Crystal; System; Method; Remark; Total ionization cross section at an incident electron energy of 10 eV [Å²]; Total ionization cross section at an incident electron energy of 12 eV [Å²]; Total ionization cross section at an incident electron energy of 15 eV [Å²]; Total ionization cross section at an incident electron energy of 20 eV [Å²]; Total ionization cross section at an incident electron energy of 30 eV [Å²]; Total ionization cross section at an incident electron energy of 50 eV [Å²]
gaseous tBuSH; name: tert-butanethiol; binary-encounter-Bethe (BEB) theory on G0W0 levels//ωB97X-D3(BJ); not checked against measurements; 0.172; 0.668; 2.32; 6.04; 11.3; 15.4
gaseous AlH(NMe2)2; name: bis(dimethylamido)hydridoaluminium; binary-encounter-Bethe (BEB) theory on G0W0 levels//ωB97X-D3(BJ); not checked against measurements; 0.479; 1.25; 3.28; 7.95; 14.6; 19.8
gaseous AlMe3(CO); name: carbonyltrimethylaluminium; binary-encounter-Bethe (BEB) theory on G0W0 levels//ωB97X-D3(BJ); not checked against measurements; 0.0597; 0.674; 2.46; 6.14; 11.5; 15.5
gaseous SnH2; name: tin dihydride; binary-encounter-Bethe (BEB) theory on G0W0 levels//ωB97X-D3(BJ); not checked against measurements; 0.324; 1.09; 2.27; 3.86; 5.43; 5.97